First-principles data

formula, space group, case, functional, remark, formation energy relative to that of off-center P on V's site [eV]
VSi2, P6222, P on Si's site near Si on V's site, r2SCAN, not checked against measurements, -0.32